We ran r2SCAN meta-GGA on Cu2WO6 (space group Pc) and found that its mean atomic volume is 12.2 Å3/atom.

We ran r2SCAN meta-GGA on MgMn3Te6 (space group P-31c) and found that its μ0H_a (r2SCAN, self-consistent) is 22.7 T, its κ (magnetic hardness, r2SCAN, self-consistent) is 4.91, its upper bound on (BH)_max from self-consistent r2SCAN is 44 kJ/m³ and its magnetization μ_0M (r2SCAN) is 0.47 T.

When NiCo2Ti5C5 (space group P4/mmm, no. 123) is calculated with r2SCAN meta-GGA, the net spin moment is 0.00 μB/atom.

We ran r2SCAN+rVV10 on Zn4P2S (space group P42/nmc, no. 137) and found that its calculated density is 4.60 g cm⁻³, its decomposition energy (negative if stable) is 26 meV atom⁻¹ and its cohesive energy is 2.85 eV per atom.

When In2Ca2SrN4 (space group P21/m, no. 11) is calculated with r2SCAN meta-GGA, the calculated density is 4.94 g cm⁻³, the decomposition energy (negative if stable) is 50 meV atom⁻¹, the cohesive energy is 3.99 eV per atom and the DOS(EF) is 0.02 per eV per atom.

We ran r2SCAN+rVV10 on Ta2FeTe6 (space group C2/m, no. 12) and found that its net spin moment is 0.00 μB/atom.

When TaAs (tantalum monoarsenide) (space group P63/mmc, no. 194) is calculated with r2SCAN meta-GGA, the mean atomic volume is 17.3 Å3/atom.

When WC-type rhenium monocarbide is calculated with r2SCAN meta-GGA, the shear modulus is 256 GPa and the Young modulus is 643 GPa.

We ran r2SCAN+U on Cr8Sc8HgF48 (space group F-43m, no. 216) (remark: the magnetic order is undecided) and found that its net spin moment is 0.00 μB/atom.

We ran r2SCAN+rVV10 on Sn2Bi4Te9 (space group P-3m1, no. 164) (spin-unpolarized) and found that its calculated density is 7.24 g cm⁻³, its cohesive energy is 2.90 eV per atom and its DOS(EF) is 0.19 per eV per atom.

When Ag2NiCr (space group I4/mmm, no. 139) is calculated with r2SCAN meta-GGA, the mean atomic volume is 15.0 Å3/atom.

We ran r2SCAN meta-GGA on AuInHfF6 (space group P21) and found that its mean atomic volume is 14.2 Å3/atom.